According to HSE03, a Ga_Sn center in Ti2Sn (Cmcm, No. 63) (1 out of 12) has an average DOS within approximately ±0.4 eV of the Fermi level of 0.837 states/eV per atom.
According to PBEsol, a neutral vanadium-on-Nb antisite in TiNbV4 (F-43m, No. 216) (supercell size: 24 atoms) has an average DOS within approximately ±0.4 eV of the Fermi level of 1.634 states/eV per atom.
According to v2-sregTM, a Sn_As center in In7As2Sb5 (C2/m, No. 12) (1 out of 6) has an average DOS within approximately ±0.4 eV of the Fermi level of 0.545 states/eV per atom.
At the HISS level, a Pd_In center in rocksalt InAs (1 out of 16) shows an average DOS within approximately ±0.4 eV of the Fermi level of 0.400 states/eV per atom.